Simulation summary

crystal  space group  case  theory  result
BiPtSe  P213  r2SCAN structure  LAK  specific Sharvin conductance, (001) plane 0.357 ×10¹⁵ S/m²; specific Sharvin conductance, (110) plane 0.332 ×10¹⁵ S/m²; specific Sharvin conductance, (111) plane 0.341 ×10¹⁵ S/m²
first intermediate in the aqueous cleavage of the Si-O bond of Si(OH)3-OSn(OH)3 (a cluster model of a silicate of Sn) by acid hydrolysis with H3O⁺  -  3 further explicit waters, etchant at 1 mol/L, associative path; at this point: adduct  B3LYP-D4/C-PCM  r(Si–O_leaving) 1.761 Å